First-principles data

HSE06 on r2SCAN geometries predicts that a Zn atom (bonded to 4 O at 1.94 to 2.05 Å) in amorphous InGaZnO4 (defect-free, quenched sample 1) (remark: such values missed their lab check; a learned potential made the glass) has a quadrupole coupling C_Q of ⁶⁷Zn of -18.1 MHz.
GGA-PBEsol predicts that the band of the Ge-Si stretch of SiH bonded to two Cl and Ge (mixed with the motion of the slab's own bonds; one mode per cell) at the reacting site after the step SiH2Cl2(g) → SiHCl2* + H* (at the two atoms of one dimer (bare Si and bare Ge)) on bare silicon (001) surface with a 2×1 reconstruction (cell covering 2.4 square nanometres) (remark: the product may have lower forms) has a mean length of the stretching bonds of 2.367 Å.
transition-state theory with Eckart tunneling on ωB97M-V//ωB97X-D3(BJ) predicts that the gas-phase oxidative-addition pathway from PtCl2(CO)2 + HI to PtHCl2I(CO)2 (remark: this method missed its lab check on rates; may be far slower at low pressure) has a log10 of the rate constant in cm³ molecule⁻¹ s⁻¹ (100 °C, high-pressure limit) of -29.0, a log10 of the rate constant in cm³ molecule⁻¹ s⁻¹ (200 °C, high-pressure limit) of -25.7, a log10 of the rate constant in cm³ molecule⁻¹ s⁻¹ (300 °C, high-pressure limit) of -23.5 and a log10 of the rate constant in cm³ molecule⁻¹ s⁻¹ (400 °C, high-pressure limit) of -21.9.
ωB97X-D3(BJ) gives gaseous RuCl2(CO)⁻ (doublet, anion of: carbonyldichlororuthenium) a Hirshfeld charge on the Ru atom of 0.12 e, a Hirshfeld charge on each Cl atom of -0.42 e, a Hirshfeld charge on the carbonyl ligand of -0.28 e, a Hirshfeld spin population on the Ru atom of 0.94, a Hirshfeld spin population on each Cl atom of 0.06 and a Hirshfeld spin population on the carbonyl ligand of -0.05.